When Rb2NiF4 (space group I4/mmm) is calculated with r²SCAN+rVV10, the density is 4.54 g/cm³, the energy above competing phases is -11 meV/atom and the cohesive energy is 4.20 eV/atom. We ran r²SCAN+U+rVV10 on orthorhombic NiMnBr$_{4}$ (space group P2$_{1}$2$_{1}$2) and found that its largest altermagnetic splitting is 0.35 eV, its mean altermagnetic splitting is 0.049 eV and its lead of the best altermagnetic order over the best other is 4.2 meV per magnetic atom. We ran r²SCAN+rVV10 on Zn2SeS (space group P-4m2) and found that its density is 4.81 g/cm³, its energy above competing phases is 10 meV/atom and its cohesive energy is 3.16 eV/atom. When monoclinic Na$_{3}$ScBr$_{6}$ (space group P2$_{1}$/c) is calculated with PBE, the calculated least direct gap is 3.22 eV. When CaCo2O4 (space group Pnma) is calculated with r²SCAN+U, the calculated band gap is 2.2 eV. When monoclinic Li$_{2}$V(PO$_{4}$)F$_{2}$ (space group C2) is calculated with r2SCAN, the density is 3.35 g/cm³, the energy above competing phases is 11 meV/atom and the cohesive energy is 5.23 eV/atom. When hexagonal CuMo$_{3}$S$_{3}$ (space group P6$_{3}$/mmc) is calculated with r2SCAN, the net moment is 0.0 μB/atom. When Ra2Ba2Ta2O9 (space group P-3m1) is calculated with HSE06, the volume is 18 Å³/atom. We ran r2SCAN on monoclinic Ba$_{3}$VO$_{3}$(BO$_{3}$) (space group P2$_{1}$) and found that its density is 5.29 g/cm³, its energy above competing phases is 34 meV/atom and its cohesive energy is 6.01 eV/atom. We ran r²SCAN+U on orthorhombic K$_{2}$NiMo$_{2}$O$_{8}$ (space group Cmce) and found that its density is 3.46 g/cm³ and its energy above competing phases is 4 meV/atom. We ran r²SCAN+rVV10 on O3-lithium chromium oxide and found that its net moment is 0.0 μB/atom. We ran r2SCAN on LiMoB4 (space group P6/mmm) and found that its energy of formation is -0.3 eV/atom. When trigonal Tl$_{2}$Bi$_{2}$SnS$_{6}$ (space group P$\bar{3}$1m) is calculated with r²SCAN+rVV10, the volume is 27 Å³/atom. We ran r2SCAN on Heusler Ru$_{2}$NbAl and found that its density is 9.18 g/cm³, its cohesive energy is 6.40 eV/atom and its states at Fermi level is 0.04 per eV per atom. When hexagonal Hf$_{2}$CuAl$_{3}$ (space group P6$_{3}$/mmc) is calculated with r2SCAN, the density is 8.46 g/cm³, the energy above competing phases is 5 meV/atom, the cohesive energy is 5.06 eV/atom and the states at Fermi level is 0.53 per eV per atom. When Cr2MnB4 (space group Immm) is calculated with r2SCAN, the largest atomic moment is 2.66 μB, the magnetisation is 0.00 T, the size of the spin polarisation at Fermi level is 0.0 % and the lead of parallel spins over the best other order is -15 meV per magnetic atom. We ran r²SCAN+U on orthorhombic KMnVO$_{4}$ (space group Cmcm) and found that its largest atomic moment is 4.12 μB, its magnetisation is 0.00 T and its lead of parallel spins over the best other order is -5 meV per magnetic atom. When monoclinic Hf$_{4}$O$_{5}$N$_{2}$ (space group Cm) is calculated with HSE06, the energy of formation is -2.9 eV/atom. We ran r²SCAN+rVV10 on monoclinic Sr$_{2}$P$_{2}$Se$_{6}$ (space group P2$_{1}$/c) and found that its net moment is 0.0 μB/atom. We ran r²SCAN+rVV10 on trigonal lithium hexahydroxoplatinate(IV) (Li$_{2}$Pt(OH)$_{6}$) (space group P$\bar{3}$1m) and found that its density is 4.73 g/cm³, its energy above competing phases is 94 meV/atom and its cohesive energy is 3.87 eV/atom. When rhombohedral CaPbTi$_{2}$O$_{6}$ (space group R3) is calculated with r2SCAN, the energy of formation is -3.0 eV/atom. When hexagonal Ba$_{3}$BeO$_{3}$Te (space group P6$_{3}$/mmc) is calculated with PBE, the volume is 26 Å³/atom. We ran r²SCAN+rVV10 on monoclinic TlBaCl$_{5}$ (space group C2/c) and found that its density is 4.54 g/cm³, its energy above competing phases is 50 meV/atom and its cohesive energy is 3.38 eV/atom. We ran r2SCAN on cubic NbRu$_{2}$Be(110) (space group Fm$\bar{3}$m) and found that its work function is 4.5 eV. When ScTi3H6 (space group R-3m) is calculated with PBE, the energy of formation is -0.5 eV/atom. We ran PBE on orthorhombic CsKSe (space group Pnma) and found that its energy of formation is -1.1 eV/atom. We ran r²SCAN+U on orthorhombic CsCrVF$_{5}$ (space group Imma) and found that its calculated least direct gap is 0.93 eV. When hexagonal ZrRuAs is calculated with r²SCAN+rVV10, the volume is 16 Å³/atom. We ran rev-vdW-DF2 on trigonal Ti$_{2}$SCl$_{2}$ (space group P$\bar{3}$m1) (NM calculation) and found that its density is 3.55 g/cm³ and its states at Fermi level is 0.452 per eV per atom. We ran r²SCAN+U on orthorhombic gallium vanadate (GaVO$_{4}$) (space group C222$_{1}$) and found that its net moment is 0.0 μB/atom. When BaPb2P2 (space group P63/mmc) is calculated with rev-vdW-DF2, the energy of formation is -0.5 eV/atom. We ran r2SCAN on orthorhombic ScTi$_{2}$Al$_{7}$ (space group Cmmm) and found that its volume is 16 Å³/atom.